LDA on r²SCAN+rVV10 geometries predicts that a shorted capacitor of polar (Pca21) ZrO2 (001) between IrAl(110) electrodes (8 cation planes thick, CsCl-type IrAl strained to fit the film, abrupt single-domain model, polarization counted from cubic fluorite) (remark: not checked against measurements) has an out-of-plane E-field in the film (negative if depolarizing) of 2.2 MV/cm. rev-vdW-DF2 gives the reaction CCHCCCHCHCC* → CCCHCHCC* + CHC* on Rh(100) (remark: not checked against measurements) a reaction energy with each species adsorbed separately of -0.42 eV. rev-vdW-DF2 with HSE06 band edges gives Ti at the Sn position in inverse spinel SnZn2O4 (space group P4122, #91) (Δμi = 0 for all elements, relative to the elemental phases) (remark: not checked against measurements) a formation energy (EF = Eg/2) of -4.18 eV and a favoured charge state with the Fermi energy at the middle of the band gap of 0.00 e. HSE06 on r²SCAN geometries gives a Zn atom (bonded to 5 O; 4.00 Å from the defect) at an O vacancy (charge 0; the missing O was bonded to 2 Ga and 2 Zn; nearest metals Ga at 1.3 Å, Zn at 1.8 Å, Zn at 2.0 Å, Ga at 2.4 Å and Ga at 3.2 Å) in amorphous mixed oxide of indium, gallium and zinc in the atomic proportions 1:2:1 (remark: such values missed their lab check; a learned potential made the glass; includes a lasting rearrangement of the glass) a C_Q(⁶⁷Zn) of 7.9 MHz.